First-principles data

| crystal | experiment | functional | remark | φBn [eV] | φBp [eV] |
|---|---|---|---|---|---|
| cubic Al (100) on hexagonal ZnO (10-10) | Al on ZnO: Schottky barrier for electrons 0 eV (single crystal, nonpolar face, vacuum-cleaved) | r2SCAN+rVV10 with HSE06 band edges | this method failed a lab check: a barrier's change between two metals on one substrate | -0.168 | 2.69 |
| cubic Ca (110) on tetragonal InGaSb2 (100) [zincblende (110)] | - | r2SCAN+rVV10 with HSE06 band edges | this method failed a lab check: a barrier's change between two metals on one substrate | -0.167 | 0.280 |